First-principles data

At the PBEsol level, a film with its surfaces parallel to the (11-20) planes of Ta2C (thickness of about 8 Å, with substitution of the outermost Ta by Nb) shows an average nearest-neighbor distance of 2.101 Å, a separation of the outermost nuclei along the surface normal of 6.041 Å and a substituent–host nearest-neighbor distance in the film of 2.071 Å. At the PBEsol level, the (010) surface of RhCo4 in Immm (5.2 Å film) shows an average nearest-neighbor distance of 2.415 Å, a film thickness t from the outermost nuclear positions of 3.573 Å and a shortest nearest-neighbor distance of 2.367 Å. According to PBEsol, a (100) film of Ba2SnPbO6 (about 9 Å thick, with S for the outermost O) has an average nearest-neighbor distance of 2.235 Å, a separation of the outermost nuclei along the surface normal of 9.696 Å and a substituent–host nearest-neighbor distance in the film of 2.347 Å. According to PBEsol, TaMo (100) in Cmmm (8.0-Å-thick slab) has an average nearest-neighbor distance of 2.654 Å, a film thickness t from the outermost nuclear positions of 6.241 Å and a shortest nearest-neighbor distance of 2.597 Å. According to PBEsol, ferroelectric LiNbO3 (11-20) (10.3-Å-thick slab) has an average nearest-neighbor distance of 1.877 Å, a film thickness t from the outermost nuclear positions of 9.615 Å and a shortest nearest-neighbor distance of 1.766 Å. At the PBE level, face-centered cubic Sn (111) (5.6-Å-thick slab) shows an average nearest-neighbor distance of 3.240 Å, a film thickness t from the outermost nuclear positions of 2.575 Å and a shortest nearest-neighbor distance of 3.240 Å. According to PBE, Cd3Zn2Se4Te (010) in Cm (6.5-Å-thick slab) has an average nearest-neighbor distance of 2.545 Å, a film thickness t from the outermost nuclear positions of 4.816 Å and a shortest nearest-neighbor distance of 2.414 Å. At the PBEsol level, Ag2CuIn (100) in I-4m2 (6.1-Å-thick slab) shows an average nearest-neighbor distance of 2.762 Å, a film thickness t from the outermost nuclear positions of 4.385 Å and a shortest nearest-neighbor distance of 2.699 Å. According to PBEsol, fcc Cu (110) (8.8-Å-thick slab) has an average nearest-neighbor distance of 2.459 Å, a film thickness t from the outermost nuclear positions of 7.388 Å and a shortest nearest-neighbor distance of 2.445 Å. At the PBE level, ScZn2 (001) in I41/amd (17.7-Å-thick slab) shows an average nearest-neighbor distance of 2.747 Å, a film thickness t from the outermost nuclear positions of 15.47 Å and a shortest nearest-neighbor distance of 2.652 Å. At the PBEsol level, rutile VO2 (100) (6.8-Å-thick slab) shows an average nearest-neighbor distance of 1.824 Å, a film thickness t from the outermost nuclear positions of 6.474 Å and a shortest nearest-neighbor distance of 1.773 Å. According to PBE, the (010) surface of MgCdZn2O4 in Cm (6.8 Å film) has an average nearest-neighbor distance of 1.959 Å, a film thickness t from the outermost nuclear positions of 5.484 Å and a shortest nearest-neighbor distance of 1.883 Å. According to PBEsol, Sc4GaN5 (110) in C2/m (11.9-Å-thick slab) has an average nearest-neighbor distance of 2.074 Å, a film thickness t from the outermost nuclear positions of 10.91 Å and a shortest nearest-neighbor distance of 1.887 Å. At the r2SCAN level, In2AlSb3 (100) in I-4m2 (9.1-Å-thick slab) shows an average nearest-neighbor distance of 2.751 Å, a film thickness t from the outermost nuclear positions of 7.470 Å and a shortest nearest-neighbor distance of 2.653 Å. According to PBE, ZnPtAs2 (11-20) in R3m (6.1-Å-thick slab) has an average nearest-neighbor distance of 2.436 Å, a film thickness t from the outermost nuclear positions of 4.960 Å and a shortest nearest-neighbor distance of 2.384 Å. At the PBE level, InAlN2 (11-20) in R3m (10.0-Å-thick slab) shows an average nearest-neighbor distance of 1.933 Å, a film thickness t from the outermost nuclear positions of 8.799 Å and a shortest nearest-neighbor distance of 1.821 Å.